First-principles data

We ran PBEsol ΔSCF on HSE06 geometries on a Si atom (bonded to 1 O at 1.66 Å and 3 Si at 2.33 to 2.45 Å; 0.6 Å into the Si from the Si/SiO2 interface at the channel's upper face) in a stack of (001) silicon with Al2O3 over an interlayer of SiO2 (remark: atoms' shifts narrowly missed their lab check; one small model of the interface; the frozen core made Si's shifts 12% too large in test molecules) and found that its Si 2p binding energy shift relative to the average inside the Si layer is 0.93 eV, its Si 2p BE shift due to initial-state effects, relative to the average BE inside the Si is 0.62 eV and its final-state contribution to the Si 2p core-level shift relative to the mean line inside the silicon is 0.31 eV.

When interstitial H in C (space group Fd-3m) (in its lowest form at each charge) is calculated with DD-r2SCAN, the V_rel (q = -1, EF = VBM) is 5.4 Å³, the V_rel (q = -1, EF = CBM) is 4.5 Å³, the dE_f/dε_∥ ((001) biaxial strain, tension positive, charge state -1, EF = E_VBM) is -281 meV/%, the rate of change of the formation energy with uniaxial-stress tensile strain along [110], q = -1, Fermi energy at the valence band edge, lowest value over orientations is -275 meV/% and the maximum strain derivative of the defect formation energy over orientations, uniaxial tension along [110], charge state -1, Fermi level at the VBM is -3 meV/%.

We ran HSE06 on the vacancy–lithium complex (V_Si–Li_i) in diamond cubic Si (space group Fd-3m, no. 227) (spin-polarized, total moment 2 μB at charge state -1 and 1 μB at charge state -2) (remark: the spin is unsure; such values missed their lab check) and found that its Franck–Condon shift dFC in charge state -1, from the geometry of charge state -2 is 0.17 eV, its SHR in charge state -1, from the geometry of charge state -2 is 7.7, its effective vibrational energy ħΩ of the charge -1 state along the -1/-2 configuration coordinate is 22 meV, its Franck–Condon shift dFC in charge state -2, from the geometry of charge state -1 is 0.17 eV, its SHR in charge state -2, from the geometry of charge state -1 is 7.4 and its effective vibrational energy ħΩ of the charge -2 state along the -1/-2 configuration coordinate is 23 meV.

We ran G0W0 from r2SCAN + r2SCAN relaxation energies on carbon substituting for magnesium (C_Mg) in rocksalt MgO (remark: the host's gap may be too narrow; not converged with the cell's size; not checked against measurements) and found that its transition level ε(+1/+2) measured from the VBM is 3.74 eV and its transition level ε(0/+1) measured from the VBM is 4.32 eV.

We ran CCSD(T)//ωB97X-D3(BJ) on the exchange reaction SiCl(CH3)3(g) + Si2H6(g) → SiHCl(CH3)2(g) + CH3SiH2SiH3(g) (remark: not checked against measurements) and found that its activation enthalpy at 298 K relative to the separated reactants on the singlet surface is 286.8 kJ/mol.

We ran r2SCAN ΔSCF on HSE06 geometries on an O atom (bonded to 2 Si at 1.62 to 1.69 Å with an angle of 126°; 3.2 Å from the defect's centre; 0.9 Å into the amorphous SiO2 from the interface) at a Si dangling bond (backed by two Si and one Ge) (charge -1; 0.6 Å into the Si0.75Ge0.25 from the interface) in a stack of SiO2/Si0.75Ge0.25(110) system with the in-plane lattice parameter fixed to that of Si (remark: atoms' shifts narrowly missed their lab check; one small model of the interface) and found that its O 1s core-level shift relative to the same atom in the defect-free structure is -0.57 eV.

We ran r2SCAN with half a core hole on an O atom (of a hydroxyl; neighbours In at 2.12 Å (which has 5 O), In at 2.16 Å (5 O), Zn at 2.46 Å (5 O); H at 1.040 Å; 1.04 Å from the defect) at interstitial H (charge +1; as a hydroxyl; nearest metals Zn at 2.4 Å, In at 2.5 Å, Zn at 2.6 Å, In at 2.7 Å and Zn at 2.7 Å) in amorphous In-Zn oxide (In:Zn = 1:1) (1 eV broadening, energy scale calibrated to ZnO's measured peak) (remark: such values missed their lab check; a learned potential made the glass; includes a lasting rearrangement of the glass) and found that its oxygen K-edge XAS onset (0.25 Mb cross-section threshold) is 532.12 eV, its normalized first moment of the O K-edge XAS spectrum over 528–548 eV is 540.04 eV, its position of the 1st of 4 absorption peaks at the O K edge is 533.6 eV, its energy of the 2nd of 4 maxima in the oxygen K-edge X-ray absorption spectrum is 537.5 eV, its hν at O K-edge XAS peak 3 of 4 is 541.4 eV and its X-ray absorption peak energy Ep (O K edge, 4th of 4 peaks) is 545.8 eV.

We ran PBEsol + non-self-consistent spin-orbit coupling on rescaled r2SCAN geometries on an unsupported (11-20) film with a thickness of 0.32 nm, made of hexagonal Pd2Si (space group P-62m, no. 189) (5-atomic-layer slab with inequivalent surfaces, Pd termination on top, cleaved 0.44 Å above the next Pd layer, current in the [0001] direction at 300 K) (remark: not checked against measurements) and found that its ballistic conductance per unit width at E − EF = -0.2 eV is 2.56 G₀/nm, its ballistic conductance per unit width at E − EF = -0.1 eV is 2.35 G₀/nm, its ballistic conductance per unit width at E − EF = +0.1 eV is 1.90 G₀/nm and its ballistic conductance per unit width at E − EF = +0.2 eV is 2.23 G₀/nm.

We ran HSE06 ΔSCF on r2SCAN+rVV10 geometries on a surface Ti atom (bonded to 5 O, and to N of the adsorbate; 1.5 Å below the adsorbate-free surface's top heavy atom) beside the adsorbed product of the step O-H* + O-Ti(NMe2)3* → (O)2Ti(NMe2)2* + HNMe2 (earlier: Ti(NMe2)4 binds at O-H and loses NMe2 as HNMe2) on OH-terminated anatase TiO2(001) (4.7 terminal OH nm⁻²) (coverage = 0.78/nm2) (remark: its lab check passed, but had no case like this; the real surface's full reconstruction is left out; its calibration, in a metal, may not carry over; the product may have lower forms; less sure, as electrons probably drifted into a level that the hole pulls down; less sure for a transition metal in a compound) and found that its EB(Ti 2p3/2) (adsorbate-free surface E_vac = 0, calibrated to one experimental line) is 463.34 eV.

We ran r2SCAN on F-substituted SnO2 (P42/mnm, 1.56% of the O sublattice, dopant concentration 8.6×10²⁰ cm⁻³) (without spin-orbit coupling, periodic arrangement of neutral dopant atoms, undoped bulk r2SCAN cell dimensions) (remark: not checked against measurements) and found that its ratio of doped to pristine band group velocity at the Fermi level, with supercell folding corrected for is 1, its Fermi-surface spectral weight of the unfolded band is 98 %, its F band character at EF is 0.5 % and its projected weight of the undoped band on the atom to be replaced, at the Fermi surface is 0.7 %.

We ran rev-vdW-DF2 on the dissociation of adsorbed CH3CH2CH2C into adsorbed CH3CH2CHC and H on the N/Ti-terminated TiN(100) surface (remark: not checked against measurements) and found that its ΔE_rxn (species adsorbed separately) is 0.53 eV.

We ran harmonic transition-state theory on r2SCAN+rVV10//rev-vdW-DF2 on Ru(0001): cyclo[C(CHCH)CHCHCHCH]* → cyclo[C(CHC)CHCHCHCH]* + H* (remark: the same calculation in rev-vdW-DF2 missed its lab check on barriers) and found that its log10(k1/s⁻¹), forward step, T = 200 °C is 10.5, its log10(k1/s⁻¹), forward step, T = 300 °C is 11.0, its log10(k1/s⁻¹), forward step, T = 400 °C is 11.4 and its log10 of the site-normalized backward rate constant in s⁻¹ at unit coverages, 300 °C is 7.6.